First-principles data

## silicon carbodiimide nitride (Si2CN4) (Aea2), point defect S_N, Wyckoff 8b site, 1-fold coordinated by C, mean neighbour distance 1.21 Å
G₀W₀@r²SCAN + r²SCAN relaxation energies results
remark: the host's gap may be too narrow; not converged with the cell's size; not checked against measurements
charge-state transition level (+/0) referenced to the VBM: 3.27 eV
charge-state transition level (0/−) referenced to the VBM: 4.34 eV

## amorphous Si3N4 with surface densities of 4.3 NH2 and 4.3 NH per nm², reaction N-H* + SiMe3(NEt2) → N-SiMe3* + HNEt2 (SiMe3(NEt2) = (diethylamino)trimethylsilane), 1.16 nm² periodic slab, gas held at 10 Pa
transition-state theory on ωB97M-V//r²SCAN+rVV10 results
remark: not checked against measurements; its edge-sharing tetrahedra may be unusually reactive; one patch of a glass that a learned potential made; the slab has a lower form
Arrhenius activation energy for product desorption into the gas phase at 250 °C: 0.58 eV
base-10 logarithm of the product desorption rate constant in s⁻¹ at 250 °C: 11.5

## bare Ru(0001), F atom (bonded to Ta, and to Ru of the surface; one of 3 alike) of intact adsorbed TaF5, coverage 0.99 per nm²
r²SCAN ΔSCF on r²SCAN+rVV10 geometries results
remark: not checked against measurements
F 1s binding energy plus the adsorbate-free surface's work function, minus the 1s binding energy of F bonded to Ta in gaseous TaF5 at 1.88 Å from its heavy neighbor: -3.08 eV
initial-state part of the F 1s shift (relative to F bonded to Ta in gaseous TaF5, 1.88 Å from its heavy neighbour, after adding the adsorbate-free surface's work function): -0.03 eV
final-state (screening) part of the F 1s shift (relative to F bonded to Ta in gaseous TaF5, 1.88 Å from its heavy neighbour, after adding the adsorbate-free surface's work function): -3.05 eV

## isolated neutral Ca–Ir diatomic system, lowest-energy electronic solution found, vs. two non-interacting atoms
scalar-relativistic r²SCAN results
remark: not checked against measurements
energy relative to the separated atoms at R = 0.7 Å: 656.8 eV
energy relative to the separated atoms at R = 0.8 Å: 382.8 eV
energy relative to the separated atoms at R = 0.9 Å: 227.1 eV

## YNb6Sn6 (P6/mmm), cell and coordinates from the r²SCAN meta-GGA
r²SCAN results
average Fermi velocity: 4.98 ×10⁵ m/s

## germanium dangling bond with three germanium neighbors after hydrogen addition, close to the interface of Al2O3 with Ge(001), depth 0.3 Å in the Ge, upper (001) face against Al2O3, interface 1
r²SCAN results
remark: one site in one model; shallow levels aren't counted; a lower structure may be missing
Fermi-level-independent charge state within the band gap of Ge: 0.00 e

## non-polar orthorhombic (Pbcn) HfO2 with La on 3.12% of the cation sites and F on 1.56% of the anion sites, stress-free, one quasi-random Hf31LaO63F cell
r²SCAN results
remark: not checked against measurements
energy relative to the polar orthorhombic Pca2_1 phase: 17.1 meV per formula unit

## Al2Lu (Fd-3m), complex of one Lu atom on an Al site and one Al vacancy
RPBE results
remark: the same calculation in r2SCAN missed its lab check on diffusion in compounds
migration energy ΔE_m: 1.04 eV
diffusion activation energy Q, E_f + E_m, stoichiometric composition at 300 °C: 3.66 eV

## gaseous WCl5(NEtMe), name: pentachloro(ethylmethylamido)tungsten
binary-encounter-Bethe (BEB) theory on Hartree-Fock orbitals with an ωB97M-V threshold results
remark: not checked against measurements; Hartree-Fock's electronic state may differ from DFT's
total EI cross section (70 eV): 28.4 Å²
total EI cross section (100 eV): 27.6 Å²
total EI cross section (200 eV): 21.8 Å²
total EI cross section (500 eV): 12.7 Å²
total EI cross section (1000 eV): 7.71 Å²

## nickel monosilicide (NiSi) (Pnma), point defect Pd_Si
r²SCAN + defect scattering theory results
remark: not checked against measurements
Tr(Δρ_0)/(3c) (c → 0): 12.4 μΩ cm per at.%
dρ_0,a/dc (c → 0): 9.20 μΩ cm per at.%
residual resistivity increase per at.% of defects along [010], dilute limit: 12.5 μΩ cm per at.%
out-of-plane (c-axis) residual resistivity per at.%, dilute limit: 15.6 μΩ cm per at.%

## In–O bond-breaking reaction of the In2O3 model cluster In(OH)2(H2O)-OIn(OH)2(H2O) with AcOH in water, plus 3 explicit H2O, etchant conc. 1 M, route beginning with attachment of the incoming group to the metal
ωB97M-V/SMD//B3LYP-D4 results
remark: this method missed its lab check; includes the metal's uptake of water; the metal may hold too few waters; forms with a further bridge, which can be much lower, were left out
Gibbs free energy of the reactant complex relative to the separated reactants at 25 °C: -58.3 kJ mol⁻¹
Gibbs free energy of the first transition state (In-O bond formation) relative to the separated reactants at 25 °C: -48.6 kJ mol⁻¹
Gibbs free energy of the intermediate (bond intact, new non-water ligand on the metal) relative to the separated reactants at 25 °C: -70.2 kJ mol⁻¹
Gibbs energy of the second transition state relative to the separated reactants (In-O forms and In-O breaks, 25 °C): -39.0 kJ/mol
product-complex free energy at 25 °C, referenced to the free reactants: -49.2 kJ mol⁻¹

## gaseous IrHF, name: fluorohydridoiridium
ωB97X-D3(BJ) results
remark: a ground state's spin is unsure
d(Ir–H): 1.546 angstrom
d(Ir–F): 1.883 angstrom
angle subtended at Ir by F and H: 107 °

## cleavage of the Sn–O bond in the tin-oxo resist model cluster Sn(CH3)(OH)2-OSn(OH)2CH3 by aqueous H3PO4, plus 3 explicit H2O, etchant conc. 1 M, route beginning with attachment of the incoming group to the metal
B3LYP-D4/C-PCM results
remark: this method missed its lab check; the metal has fewer neighbors than in many solids, so may react far more easily than its film; the metal may hold too few waters; ωB97M-V's barriers on metals are below measured ones; forms with a further bridge, which can be much lower, were left out
Gibbs free energy increase at 25 °C between the two points that define the ωB97M-V barrier: 27.0 kJ mol⁻¹

## vapor-phase SiCl2 insertion into a bond of SnCl4 producing Sn(SiCl3)Cl3
PBE0-D3(BJ)//ωB97X-D3(BJ) results
heat of reaction ΔH at 298 K: -197.8 kJ mol⁻¹

## gas-phase ion-pair formation e⁻ + PCl2(NHMe) → PCl2⁻ + NHMe⁺ (rearranged) + e⁻
PBE0-D3(BJ)//ωB97X-D3(BJ) results
remark: not checked against measurements
0 K thermochemical limit for the reaction: 7.80 eV

## the gas-phase reaction SiBr2Cl2 → SiBr2Cl + Cl
RPBE//PBE0-D3(BJ) results
remark: not checked against measurements
ΔH_rxn at 298 K: 393.6 kJ mol⁻¹

## the gas-phase dissociative ionization e⁻ + FeOF2 → FeF2 + O⁺ + 2 e⁻
r²SCAN-D4//ωB97X-D3(BJ) results
remark: not checked against measurements; the double hybrid and the other functionals disagree
0 K thermochemical limit for the reaction: 16.89 eV

## surface reaction MoO2(NH2)Cl2(ads) → MoO2(NH2)Cl(ads) + Cl(ads) on the Mo/N-terminated (001) plane of β-Mo2N
optB88-vdW//rev-vdW-DF2 results
remark: this method puts whole depositions too far uphill
reaction energy for separately adsorbed reactants and products: -1.16 eV

## gaseous RuMeF2⁺, quintet, cation of: difluoro(methyl)ruthenium
ωB97X-D3(BJ) results
remark: a ground state's spin is unsure
d(Ru–C): 2.007 angstrom
Ru–F distance (center to ligand): 1.818 angstrom
angle subtended at Ru by C and F: 97 °
θ_F-Ru-F: 166 °

## Cu2O(100) with 5.6 bridging OH per nm² (a model of copper's native oxide), reaction O-[C3H9Si]* + HfCl4 → O-HfCl3* + [C3H9Si]Cl at a full inhibitor layer of (dimethylamino)trimethylsilane (bound by SiMe3(NMe2) + H* → SiC3H9* + C2H7N; 2.8 per nm²), 1.43 nm² cell
optB88-vdW//r²SCAN+rVV10 results
remark: not checked against measurements
E_TS relative to the separated reactants: 1.79 eV
ΔE‡ (from the adsorbed state): 2.28 eV

## CO adsorbed on Co/Si-terminated CoSi(100), A = 1.17 nm²
RPBE//rev-vdW-DF2 results
remark: not checked against measurements
average binding energy per adsorbate at 0.9 per nm², with negative meaning bound: -1.72 eV
average binding energy per adsorbate at 3.4 per nm², with negative meaning bound: -1.72 eV
average binding energy per adsorbate at 5.1 per nm², with negative meaning bound: -1.71 eV
average binding energy per adsorbate at 6.0 per nm², with negative meaning bound: -1.47 eV
average binding energy per adsorbate at 8.5 per nm², with negative meaning bound: -1.00 eV
average binding energy per adsorbate at 10.2 per nm², with negative meaning bound: -0.79 eV

## aluminium arsenide (AlAs) (F-43m), indium on an aluminum site at an antiphase domain boundary lying on (110), after shear displacement parallel to the boundary plane, starting from the ideal structure, defect charge q = 0
PBEsol on r²SCAN geometries results
remark: not checked against measurements; the reference site may not be converged
E_seg at the site nearest the fault plane, negative for binding: -0.266 eV

## H-terminated Ge(111) (one H per top Ge atom) with 2.4 H per nm² replaced by I, reaction H(surface) + HI(g) → I(surface) + H2(g), cell area 1.25 nm²
rev-vdW-DF2//r²SCAN+rVV10 results
remark: r2SCAN+rVV10 missed its lab check on metals
mean energy of reaction for building up this coverage from zero: -1.08 eV
avg. reaction energy, initial coverage 0.8 nm⁻², final coverage as stated: -1.07 eV

## the aqueous conversion of [Cu(OH)(H2O)5]²⁺ (octahedral, triplet) to [Cu(OH)(H2O)4]²⁺ (square pyramidal, triplet), balanced by liquid water
ωB97M-V/SMD//B3LYP-D4 with no outer waters results
remark: not checked against measurements; a ligand is largely a radical, so the oxidation state is only formal
standard ΔG at 25 °C: 12.4 kJ mol⁻¹